1. tetragonal Ta2Mn (I4/mmm, tetragonal): HSE Debye temperature from elastic constants 399.1 K
2. monoclinic RbCN: PET-OMat-S (machine-learned potential) Debye temperature from elastic constants 160.9 K
3. rhombohedral KHSe (R3m, rhombohedral): HSE Debye temperature from elastic constants 158.8 K
4. monoclinic In3Al3As4Sb2 (Cm, monoclinic): PET-OMat-S (machine-learned potential) Debye temperature from elastic constants 257.1 K
5. orthorhombic MoZn5 (Cmmm, orthorhombic): GGA-PBEsol Debye temperature from elastic constants 386.5 K
6. orthorhombic In2Ga2AlAs5 (Imm2, orthorhombic): PET-OMAD-S (machine-learned potential) Debye temperature from elastic constants 272.6 K
7. orthorhombic NaCaClBr2 (Cmcm, orthorhombic): PET-OMat-S (machine-learned potential) Debye temperature from elastic constants 156.1 K
8. tetragonal ZnZr2Ti (P4/mmm, tetragonal): GGA-PBEsol (remark: doubtful: it relaxed to a cell whose proportions differ from the given one's by over 8%) Debye temperature from elastic constants 298.4 K
9. Rb2NaLiSe2 (P-4m2): GGA-PBEsol Debye temperature from elastic constants 200.0 K
10. tetragonal PdAu2In (P4/mmm, tetragonal): HSE Debye temperature from elastic constants 170.8 K
11. Lu2TiO5 (C2/c): GGA-PBEsol Debye temperature from elastic constants 405.2 K
12. orthorhombic Ta2Pd (Fmmm, orthorhombic): PET-MAD-S 1.6 (machine-learned potential) Debye temperature from elastic constants 271.0 K
13. tetragonal SrAc2S2H4 (I4/mmm, tetragonal): GGA-PBEsol Debye temperature from elastic constants 320.3 K
14. orthorhombic Ti3Mo (Cmcm, orthorhombic): GGA-PBEsol Debye temperature from elastic constants 311.7 K; vs experiment: Ti0.75Mo0.25 (alloy, bcc (β), Im-3m): Debye temperature = 320 K (calorimetric, low-temperature specific heat)
15. tetragonal TaRh2Al (P4/mmm, tetragonal): GGA-PBEsol Debye temperature from elastic constants 427.9 K
16. orthorhombic Sn3Ge2Si (Imm2, orthorhombic): PET-MAD-S 1.6 (machine-learned potential) Debye temperature from elastic constants 260.1 K
17. tetragonal RbK3S2 (P-4m2, tetragonal): GGA-PBEsol Debye temperature from elastic constants 211.6 K
18. Sc2NS (R-3m): GGA-PBEsol Debye temperature from elastic constants 699.6 K
19. BaSWO6 (P3): GGA-PBEsol Debye temperature from elastic constants 192.3 K
20. CaNbP2 (R-3m): GGA-PBEsol Debye temperature from elastic constants 471.9 K
21. rhombohedral CsRb2WO3F3 (R3, rhombohedral): PET-OMat-S (machine-learned potential) Debye temperature from elastic constants 203.4 K
22. tetragonal CsRb2TeF (P4/mmm, tetragonal): GGA-PBEsol Debye temperature from elastic constants 166.3 K
23. orthorhombic K2AuBr3Cl (Amm2, orthorhombic): PET-MAD-S 1.6 (machine-learned potential) Debye temperature from elastic constants 146.4 K
24. tetragonal AgCuAsO4 (I-4, tetragonal): HISS (remark: doubtful: it relaxed to a cell whose proportions differ from the given one's by over 8%) Debye temperature from elastic constants 291.0 K
25. orthorhombic Ti2GaB3 (Imm2, orthorhombic): PET-OMat-S (machine-learned potential) Debye temperature from elastic constants 616.2 K
26. orthorhombic Ga2AlP2As (Imm2, orthorhombic): SevenNet-0 (machine-learned potential) Debye temperature from elastic constants 343.6 K
27. monoclinic In2ICl (C2/m, monoclinic): r²SCAN (remark: doubtful: it relaxed to a cell whose proportions differ from the given one's by over 8%) Debye temperature from elastic constants 118.8 K
28. monoclinic Cd3PFI2 (Pm, monoclinic): GGA-PBEsol Debye temperature from elastic constants 113.2 K
29. tetragonal Al4PAs2Sb (P-4m2, tetragonal): DFT-LDA Debye temperature from elastic constants 377.8 K
30. monoclinic ZrTiWSi6 (P2, monoclinic): GGA-PBEsol Debye temperature from elastic constants 621.7 K
31. hexagonal CsNaTe (P-6m2, hexagonal): GGA-PBEsol Debye temperature from elastic constants 137.1 K
32. HgSiS (Pmn21): r²SCAN Debye temperature from elastic constants 140.1 K